First-principles data

The band of the antisymmetric Si-O stretch of O bonded to C and Si (mixed with the skeletal bend at Si bonded to C, two O and Si; one mode per cell) at the reacting site after the step Si-H* + Si(nPr)(OMe)3 → Si-Si(nPr)(OMe)2* + MeOH on Si(100)-(2×1), with one H on each dimer atom (1.2 nm² cell) was studied in r2SCAN+rVV10 (remark: the product may have lower forms), where its mean length of the stretching bonds equals 1.647 Å, its Cartesian force constant between the bond's two atoms (along the bond) equals 23.3 eV/Å² and its share of the named motion in the band equals 52 %.

The band of the O-H stretch of OH bonded to Si (the higher in wavenumber of 2 such; 2 modes per cell) at the reacting site after the step Hf-O-H* + HfCl4 → Hf-O-HfCl3* + HCl (earlier: HfCl4 binds at O-H and loses Cl as HCl, then H2O replaces the grafted group's Cl with OH, releasing HCl (three times)) on hydroxylated (101) face of α-cristobalite SiO2 with 4.9 OH nm⁻² present as single silanols (cell area 1.6 nm²) was studied in DFT (PBEsol) (remark: the product may have lower forms), where its mean length of the stretching bonds equals 0.976 Å.